DFT results

orthorhombic Cd4S6SeTeZn4 (No. 42) | GGA-PBE (remark: doubtful) | harmonic mean of the directional hole effective masses 0.292 m_e